DFT results

SnCsSbTe3 in P21/m, gap: G0W0, wavelength: 589, thickness: 500 | G₀W₀@r2SCAN | calculated G0W0 band gap to which the spectrum is shifted 1.33 eV